## GeTiO3 (Pm-3m)
GGA-PBE results
calculated band gap E$_g$: 1.99 eV

## CSi3 (P3)
HSE06@PBE results
calculated band gap E$_g$: 0.93 eV

## cubic CeOTe (F$\bar{4}$3m, #216)
AM05 results
calculated band gap E$_g$: 0.76 eV

## rhombohedral AlBiO$_3$ (R3c, #161)
vdW-DF2 results
calculated band gap E$_g$: 3.01 eV

## HfZrSnS6 (P3m1), +1.5% biaxial strain in the (0001) plane
HSE06@PBE results
calculated band gap E$_g$: 1.77 eV

## cubic GeTe
AM05 results
calculated band gap E$_g$: 0.50 eV
measured: GeTe (R3m): optical gap = 0.8 eV (crystalline, approximate absorption edge, probably Burstein-shifted above the true gap)

## orthorhombic Nb$_2$TaNa$_3$O$_9$ (Amm2, #38)
LDA results
calculated band gap E$_g$: 2.07 eV

## Cd2HfSnO6 (P4/m)
r²SCANh results
calculated band gap E$_g$: 2.39 eV

## MgZnGe2O6 (R3)
HSE06@PBE results
calculated band gap E$_g$: 5.16 eV

## orthorhombic tridymite (SiO2) (C2221), -1% biaxial strain in the (001) plane
HSE06@PBE results
calculated band gap E$_g$: 7.29 eV
measured: unstrained SiO2 (amorphous, fused silica): band gap = 8.9 eV

## orthorhombic Al$_2$GaAs$_3$ (Imm2, #44)
PBE0@PBE results
calculated band gap E$_g$: 2.68 eV

## trigonal Ba$_3$O$_2$Se (P$\bar{3}$m1, #164)
HSEsol results
calculated band gap E$_g$: 2.32 eV